Q: What does HSE06 on r2SCAN geometries give for an O atom (bonded to 2 In and 2 Zn at 1.95 to 2.21 Å) in low-density amorphous InGaZnO$_4$ (5.53 g/cm³) (quenched, defect-free, sample ID 6) (remark: such values missed their lab check; a learned potential made the glass)?
A: The nuclear quadrupole coupling constant C_Q of ¹⁷O is 1.80 MHz.